Calculated properties

Formula & Space group & Functional & Remark & Mixing enthalpy with respect to Cmcm LaZn$_{4}$ and Cmcm LaAg$_{4}$ [meV atom⁻¹] \\
\hline
La$_{2}$ZnAg$_{7}$ & #38 & r2SCAN meta-GGA & doubtful: the cell and its end members may not have kept one structure & -0.656 \\